Simulation summary

According to HSE06+D3, carbon dioxide in Pbcn, No. 60 (pressurized to 3 GPa) has a lowest Γ-point phonon frequency excluding acoustic modes (imaginary reported as negative) of -35.90 cm^-1. According to r2SCAN, calcium zirconium titanium nitride (Ca$_{2}$ZrTiN$_{4}$) in P4mm, No. 99 has a VRH shear modulus G of 29.38 GPa, a Hill-averaged Young's modulus of 81.99 GPa, a stiffness matrix element C11 of 154.4 GPa, a stiffness matrix element C12 of 153.3 GPa and a stiffness matrix element C13 of 88.99 GPa. According to HSE06+D3, C$_{3}$H$_{5}$N$_{9}$ in P$\bar{1}$, No. 2 has a lattice parameter a of 4.889 Å, a b-axis lattice constant of 5.879 Å, a unit cell dimension c of 12.11 Å, a ρ of 1.660 g/cm3, a mean distance to the closest neighbouring atom of 1.186 Å and a shortest N–neighbor distance in the first coordination shell of 1.017 Å. According to AM05, LaMn2GeSi in I4mm (+1.5% biaxial strain in the (001) plane, other dimensions held) has a DOS within ~0.2 eV of E$_{F}$ of 0.660 states/eV per atom, a spin polarisation near the Fermi level of -19.55 % and a largest local magnetic moment (spin contribution) of 1.875 μ_B. According to PET-OMat-S (machine-learned potential), the Ir-Co-Ni compound Ir$_{2}$Co$_{7}$Ni in P3m1, No. 156 has a bulk modulus B$_{0}$ of 197 GPa. At the r2SCAN+SOC level, TiCu3 in Pm-3m (on the lattice of TiPd3) shows a net magnetic moment μ of 0.46 μ_B/atom. According to PBE+U, BCo$_{3}$O$_{7}$Sb in Cm, No. 8 has a largest local magnetic moment (spin contribution) of 2.720 μ_B. According to MS-B86bl, TiMo2S2Se4 in P3m1 (-3% uniaxial strain along [1-100]) has a DOS within ~0.2 eV of E$_{F}$ of 0.207 states/eV per atom. At the MACE-MPA-0 (machine-learned potential) level, ZrTaNb6 in Amm2 (remark: without LO-TO splitting) shows a maximum zone-center phonon frequency (no LO-TO splitting) of 190 cm^-1. According to r2SCAN, yttrium scandium thallium selenide (YScTl$_{2}$Se$_{4}$) in P2/m, No. 10 has a bulk modulus B$_{0}$ of 45 GPa. According to PET-OMat-S (machine-learned potential), the Rh-Co-Ag compound RhCo$_{3}$Ag$_{2}$ in Amm2, No. 38 (remark: without LO-TO splitting) has a maximum zone-center phonon frequency (no LO-TO splitting) of 220 cm^-1. According to PBEsol, cesium copper phosphide (CsCu$_{2}$P) in I4$_{1}$/amd, No. 141 (pressurized to 1 GPa) has an average volume per atom of 28.6 Å^3/atom.